When the (110) facet of cubic ZnPtHfMg [F-43m] (6.8 Å film) is calculated with hybrid DFT (HSE06) (remark: doubtful: it includes the strain energy of another functional's geometry), the surface energy is 1.49 J/m².